DFT results

When the (110) surface of Mo2V (space group Cmcm) (film thickness 12.0 Å) is calculated with DFT-r2SCAN, the density of electronic states g(E) within roughly 0.2 eV on either side of the Fermi level is 0.820 states/eV per atom.
When the (100) surface of LaZnRhGe2 (space group I-4m2) (6.2 Å film) is calculated with r2SCAN+SOC, the density of electronic states g(E) within roughly 0.2 eV on either side of the Fermi level is 0.612 states/eV per atom.
When the (110) surface of AlCaSi (space group I4_1md) (film thickness 13.4 Å) is calculated with DFT-HSE06, the density of electronic states g(E) within roughly 0.2 eV on either side of the Fermi level is 0.282 states/eV per atom.
When the (110) surface of Zr5Zn (space group P4/mmm) (4.5 Å film) is calculated with r2SCAN+rVV10+SOC, the density of electronic states g(E) within roughly 0.2 eV on either side of the Fermi level is 1.183 states/eV per atom.
When the (10-10) surface of PdRhIr (space group P-3m1) (film thickness 7.0 Å) is calculated with DFT-r2SCAN, the density of electronic states g(E) within roughly 0.2 eV on either side of the Fermi level is 1.407 states/eV per atom.
We ran AM05 on the (101) surface of Sn4AuPt (space group P4/mmm) (film thickness 3.8 Å) (remark: doubtful) and found that its density of electronic states g(E) within roughly 0.2 eV on either side of the Fermi level is 0.605 states/eV per atom.
We ran DFT-HSE06 on GaAuMg2Sr (space group I4mm) and found that its density of electronic states g(E) within roughly 0.2 eV on either side of the Fermi level is 0.557 states/eV per atom.
When the (100) surface of Ni5In (space group Cmmm) (3.6 Å film) is calculated with DFT-HSE06, the density of electronic states g(E) within roughly 0.2 eV on either side of the Fermi level is 0.315 states/eV per atom, the spin polarization near the Fermi level is -22.17 % and the largest atomic spin magnetic moment is 1.030 Bohr magnetons.
We ran SG4 on the (100) surface of Nb5Ti (space group Cmmm) (film thickness 9.2 Å) and found that its density of electronic states g(E) within roughly 0.2 eV on either side of the Fermi level is 1.494 states/eV per atom.
When the (101) surface of AgZrMg (space group P4/nmm) (film thickness 12.6 Å) is calculated with optB88-vdW, the density of electronic states g(E) within roughly 0.2 eV on either side of the Fermi level is 0.640 states/eV per atom.
We ran vdW-DF3-opt1 on the (110) surface of ScZrRuAg (space group P4mm) (4.5 Å film) and found that its density of electronic states g(E) within roughly 0.2 eV on either side of the Fermi level is 0.751 states/eV per atom.
We ran DFT-HSE06 on the (110) surface of Au3Zr2Mg (space group P4/mmm) (film thickness 8.7 Å) and found that its density of electronic states g(E) within roughly 0.2 eV on either side of the Fermi level is 0.687 states/eV per atom.
We ran v2-sregTM on the (110) surface of Ti2InAl (space group P4/mmm) (4.1 Å film) and found that its density of electronic states g(E) within roughly 0.2 eV on either side of the Fermi level is 2.141 states/eV per atom.
We ran HISS on the (110) surface of ZnAl3 (space group P4/mmm) (4.0 Å film) (remark: doubtful) and found that its density of electronic states g(E) within roughly 0.2 eV on either side of the Fermi level is 0.318 states/eV per atom.
We ran HISS on the (100) surface of SnIn2Au4Sb (space group I4/mmm) (film thickness 11.2 Å) (remark: doubtful) and found that its density of electronic states g(E) within roughly 0.2 eV on either side of the Fermi level is 0.382 states/eV per atom.
When the (110) surface of Ga5Co4Rh (space group P4/mmm) (film thickness 8.2 Å) is calculated with DFT-PBEsol, the density of electronic states g(E) within roughly 0.2 eV on either side of the Fermi level is 0.704 states/eV per atom, the spin polarization near the Fermi level is -2.97 % and the largest atomic spin magnetic moment is 0.122 Bohr magnetons.